Calculated properties

monoclinic Rb$_{2}$Ti$_{2}$O$_{5}$ (space group C2/m); the study of doping limits (r2SCAN, against HSE06's band edges); p-type Fermi level limit above E$_{v}$: 1.07 eV; depth of the n-type pinning level below the bottom of the conduction band: -0.06 eV
tetragonal LuScSb$_{2}$ (space group P4/mmm), slab: large; DFT-r2SCAN; DFT-r2SCAN adsorption energy of atomic hydrogen: 0.88 eV; ΔE$_{ads}$(CO) at the r²SCAN level: -0.78 eV; r2SCAN adsorption energy of H relative to that of CO: 1.65 eV
triclinic Ca$_{13}$Pb$_{2}$Ti$_{15}$Tc$_{2}$O$_{48}$(001) (space group P1); DFT-r2SCAN; specific surface energy: 1.12 J/m^2
triclinic In$_{31}$MoSe$_{40}$S$_{8}$ (space group P1); r2SCAN+rVV10; ΔE$_{f}$: -0.62 eV/atom
Ba3Ag2O5 (space group Immm); DFT-r2SCAN; ΔE$_{f}$: -1.87 eV/atom
monoclinic Mg$_{8}$Hg$_{6}$AlRuTe$_{16}$ (space group Cm); r2SCAN+rVV10; ρ$_{calc}$: 5.56 g/cm^3; E$_{compound}$ − E$_{competing}$ phases: 103 meV/atom; cohesive energy: 2.71 eV/atom
hexagonal LiSiB(0001) (space group P$\bar{6}$m2); DFT-r2SCAN; electron work function: 3.02 eV
hexagonal Hf$_{3}$C$_{2}$S (space group P6$_{3}$/mmc); DFT-r2SCAN; bulk modulus: 199 GPa
La6AgSb5 (space group C2/m); DFT-r2SCAN; ΔE$_{f}$: -1.28 eV/atom
NiAs-type PtSn (space group P6$_{3}$/mmc); DFT-r2SCAN; bulk modulus: 146 GPa
hexagonal SiC (space group P6$_{3}$); a calculation of effective masses (r2SCAN on HSE06's structure, without spin-orbit coupling); splitting between the top two valence bands at the VBM: 0.08 eV
rhombohedral Al$_{5}$Rh$_{3}$O$_{12}$ (space group R3); DFT-r2SCAN; average volume per atom: 9.3 Å^3/atom
orthorhombic Ti$_{2}$TaO$_{2}$N$_{3}$ (space group Cmcm); DFT-HSE06; calculated VBM–CBM gap: 2.23 eV
rhombohedral Ba$_{3}$Pd$_{8}$Hg (space group R3m); DFT-r2SCAN; total magnetic moment per atom: 0.00 μ_B/atom
GaBF4 (space group P213); DFT-r2SCAN; ΔE$_{f}$: -2.61 eV/atom
InZrTe2 (space group R-3m); r2SCAN+rVV10; ρ$_{calc}$: 6.60 g/cm^3; E$_{compound}$ − E$_{competing}$ phases: 110 meV/atom; cohesive energy: 4.10 eV/atom; density of states at the Fermi level: 0.59 per eV per atom
orthorhombic La$_{11}$Rh$_{4}$In$_{9}$(130) (space group Cmmm); DFT-r2SCAN; specific surface energy: 0.98 J/m^2
tetragonal Ni$_{2}$Th$_{13}$O$_{24}$ (space group P4/mmm), neutral oxygen vacancy defect (VO); DFT-r2SCAN; vacancy-induced Δμ$_{tot}$: 0.00 μB
Ge3Si (space group P-4m2); DFT-r2SCAN; ΔE$_{f}$: 0.01 eV/atom
cubic CaMoO$_{4}$ (space group Ia$\bar{3}$d); r2SCAN+U; ΔE$_{f}$: -2.51 eV/atom [experiment: CaMoO4 (I41/a): formation enthalpy = -369.5 kcal/mol (298 K)]
Ti2TaAu3C2 (space group R-3m), (0001) surface, slab: large; BEEF-vdW, on RPBE's structures; ΔE$_{ads}$ of H* (DFT, BEEF-vdW): 0.29 eV; E$_{ads}$ of OH (BEEF-vdW): 0.61 eV; hydrogen adsorption energy minus OH adsorption energy calculated with the BEEF-vdW functional: -0.32 eV
Mn2CoAs3 (space group P63/mmc); DFT-r2SCAN; average volume per atom: 16.3 Å^3/atom
trigonal CaBe$_{2}$P$_{2}$ (space group P$\bar{3}$m1); r2SCAN+rVV10; total magnetic moment per atom: 0.00 μ_B/atom
hexagonal MgPt$_{2}$Si (space group P6$_{3}$/mmc); DFT-r2SCAN; average volume per atom: 15.9 Å^3/atom